According to PBEsol, the (10-10) surface of HfTa2Nb2 (space group R-3m) (10.9 Å film) has an electronic DOS in a window of about ±0.2 eV centered on the Fermi energy of 1.313 states/eV per atom. At the HSE06 level, HfTiAsP (space group No. 164) shows an electronic DOS in a window of about ±0.2 eV centered on the Fermi energy of 0.210 states/eV per atom.